Computed values

r²SCAN gives GeTe (space group R3m) (polar rhombohedral structure, in biaxial tension in (11-20), equal strains in the plane, free along its normal) a biaxial modulus in the linear elastic regime of 71 GPa.